First-principles data

formula, space group, system, method, lowest optical phonon at the zone centre (negative if imaginary) [cm⁻¹]
Ba2InSbO6, #123, -, MACE-MPA-0 (machine-learned potential), 81.51
Zn2CdTe3, #36, -, MACE-MPA-0+D3(BJ) (machine-learned potential), 32.81
Zn3SeTe2, #119, -, PBEsol, 54.11
C5H3ClN2O2, #1, at 2 GPa, rVV10, 74.15